Crystal, Case, Method, Remark, ν̃_harm [1/cm], "Harmonic freq. (deuterated, H → D) [1/cm]"
hydroxylated m-HfO2(-111) with 2.3 terminal and 2.3 bridging OH groups per nm², "band of the O-H stretch of hydrogen-bonded OH bonded to two Hf (one mode per cell) at the reacting site before the step O-H* + AlEt3 → O-AlEt2* + C2H6, supercell cross-section 1.3 nm²", r²SCAN+rVV10, such values missed their lab check in r2SCAN+rVV10, 3115, 2273